crystal, symmetry, case, theory, volume per atom [A^3/atom]
BiCdSrH, "P4/nmm, #129", -, PET-OMAD-S (machine-learned potential), 23.0
La4Se3S3, Pm, 1 + 1 superlattice, PET-OMat-S (machine-learned potential), 29.0
Cr3Si-type AlNb3, -, -, SevenNet-0 (machine-learned potential), 17.7
InScTe2, "P-3m1, #164", (1+1) SL, SCAN, 31.5
CsRbCu2SSe, Cm, 2 + 2 superlattice, DFT (PBEsol), 32.3
PbSnIn4Zn2Sr2, "P4mm, #99", (1+1) SL, PET-OMat-S (machine-learned potential), 28.1
TiTa, "P4/nmm, #129", (2+2) SL, PET-MAD-S 1.6 (machine-learned potential), 17.7
InAlCu10, "P-62m, #189", (1+1) SL, DFT (PBEsol), 12.3